1. LaVO4 (space group P4/nbm), (100) surface, 5.7 Å film: r2SCAN+rVV10 E$_{surf}$ 0.67 J/m2
2. Ta$_3$Au (space group No. 123), (1 1 0) surface plane, 9.5 Å thin film: PET-MAD-S 1.6 (machine-learned potential) E$_{surf}$ 2.22 J/m2
3. BaRhGe$_3$ (space group No. 107), (1 0 0) surface plane, 11.3 Å thin film: MACE-MPA-0 (machine-learned potential) E$_{surf}$ 0.66 J/m2
4. Ta2CN (space group Cmc21), (110) surface, 12.4 Å film: hybrid DFT (HSE06) (remark: doubtful: it includes the strain energy of another functional's geometry) E$_{surf}$ 2.90 J/m2
5. Ir₂ErSi₂ (space group I4/mmm), (100) surface plane, 4.0 Å thick: hybrid DFT (HSE06) (remark: doubtful: it includes the strain energy of another functional's geometry) E$_{surf}$ 2.27 J/m2
6. Cs$_2$BiF$_6$ (space group No. 225), (1 1 1) surface plane, 21.5 Å thin film: DFT (r2SCAN) E$_{surf}$ 0.07 J/m2
7. ScRhAs (space group No. 189), (10$\bar{1}$0) surface plane, 11.4 Å thin film: HSE03 (remark: doubtful: it includes the strain energy of another functional's geometry) E$_{surf}$ 1.65 J/m2
8. Cs$_2$TeO$_2$F$_4$ (space group No. 12), (0 1 0) surface plane, 12.5 Å thin film: r2SCAN+D4 (remark: doubtful: it includes the strain energy of another functional's geometry) E$_{surf}$ 0.28 J/m2
9. BaSr$_2$RhO$_5$ (space group No. 71), (0 1 0) surface plane, 8.9 Å thin film: DFT (r2SCAN) E$_{surf}$ 1.51 J/m2
10. MgTiN$_2$ (space group No. 166), (11$\bar{2}$0) surface plane, 10.5 Å thin film: HISS (remark: doubtful: it includes the strain energy of another functional's geometry) E$_{surf}$ 2.80 J/m2
11. YbCeSe3 (space group Cmcm), (110) surface, 11.4 Å film: DFT-PBEsol E$_{surf}$ 0.84 J/m2
12. La$_5$YIn$_6$ (space group No. 71), (0 1 0) surface plane, 7.7 Å thin film: WC (remark: doubtful: it includes the strain energy of another functional's geometry) E$_{surf}$ 1.16 J/m2
13. RbLaSe2 (space group R-3m), (11-20) surface, 13.2 Å film: optB88-vdW (remark: doubtful: it includes the strain energy of another functional's geometry) E$_{surf}$ 0.70 J/m2
14. Cd$_4$HgO$_5$ (space group No. 12), (1 0 0) surface plane, 19.3 Å thin film: hybrid DFT (HSE06) (remark: doubtful: it includes the strain energy of another functional's geometry) E$_{surf}$ 1.33 J/m2
15. Sn3AsTe2 (space group C2/m), (001) surface, 13.1 Å film: DFT (r2SCAN) E$_{surf}$ 0.18 J/m2
16. Hg$_2$Zn$_3$Te$_5$ (space group No. 8), (0 1 0) surface plane, 4.4 Å thin film: DFT (LDA) (remark: doubtful: it includes the strain energy of another functional's geometry) E$_{surf}$ 0.28 J/m2
17. Nb$_6$WPd (space group No. 139), (1 0 0) surface plane, 4.6 Å thin film: hybrid DFT (HSE06) (remark: doubtful: it includes the strain energy of another functional's geometry) E$_{surf}$ 2.43 J/m2
18. Pd$_4$Au$_5$ (space group No. 139), (1 0 0) surface plane, 17.0 Å thin film: EAM (force field) E$_{surf}$ 1.41 J/m2
19. Ta$_2$Fe$_3$Ga (space group No. 194), (10$\bar{1}$0) surface plane, 4.2 Å thin film: HSEsol (remark: doubtful: it includes the strain energy of another functional's geometry) E$_{surf}$ 2.78 J/m2
20. K2MnCl4Br2 (space group I4/mmm), (101) surface, 17.0 Å film: HISS (remark: doubtful: it includes the strain energy of another functional's geometry) E$_{surf}$ 0.06 J/m2
21. ScZr$_5$Zn$_4$ (space group No. 123), (1 1 0) surface plane, 9.2 Å thin film: PET-MAD-S 1.6 (machine-learned potential) E$_{surf}$ 1.76 J/m2
22. MnPtAl (space group P63/mmc), (11-20) surface, 6.4 Å film: DFT-PBEsol E$_{surf}$ 1.88 J/m2
23. lithium tungstate(IV), (0 0 1) surface plane, 12.5 Å thin film: DFT (LDA) (remark: doubtful: it includes the strain energy of another functional's geometry) E$_{surf}$ 0.80 J/m2
24. Ti2Si (space group P63/mmc), (10-10) surface, 11.4 Å film: PET-MAD-S 1.6+D3(BJ) (machine-learned potential) E$_{surf}$ 2.73 J/m2
25. Pd2Al (space group I4/mmm), (101) surface, 14.1 Å film: hybrid DFT (HSE06) (remark: doubtful: it includes the strain energy of another functional's geometry) E$_{surf}$ 1.77 J/m2
26. Ba2CoB2O6 (space group C2/m), (100) surface, 8.3 Å film: DFT-PBEsol (remark: not the ground state) E$_{surf}$ 0.65 J/m2
27. Nb$_2$Ni$_2$GeSi (space group No. 26), (1 1 0) surface plane, 9.8 Å thin film: DFT-PBEsol E$_{surf}$ 2.85 J/m2
28. Ti$_5$In$_2$Sb (space group No. 139), (1 0 0) surface plane, 10.4 Å thin film: HSE12s (remark: doubtful: it includes the strain energy of another functional's geometry) E$_{surf}$ 1.58 J/m2
29. Pt$_2$ZnGe$_2$ (space group No. 164), (11$\bar{2}$0) surface plane, 8.6 Å thin film: r2SCAN+SOC E$_{surf}$ 0.78 J/m2
30. MgY$_2$Ag (space group No. 123), (1 1 0) surface plane, 5.2 Å thin film: DFT (r2SCAN) E$_{surf}$ 1.06 J/m2
31. Mn$_3$Sb$_2$ (space group No. 166), (10$\bar{1}$1) surface plane, 4.5 Å thin film: DFT (r2SCAN) (remark: doubtful) E$_{surf}$ 0.55 J/m2
32. CoNiGe (space group No. 189), (10$\bar{1}$0) surface plane, 17.1 Å thin film: r2SCAN+rVV10 (remark: doubtful: it includes the strain energy of another functional's geometry) E$_{surf}$ 1.63 J/m2